DFT results

formula & theory & remark & result \\
\hline
CO group replacing one Se atom in a suspended 1T-PtSe$_2$ monolayer & r²SCAN+rVV10 & depends on the cell's size; not checked against measurements & formation energy when neutral (from graphite, O2 gas and solid Se) 0.37 eV \\
substitutional Si on the Ge site in a freestanding puckered GeSe monolayer & rev-vdW-DF2 & not checked against measurements & formation energy when neutral (from diamond-structure Si and diamond-structure Ge) 0.54 eV \\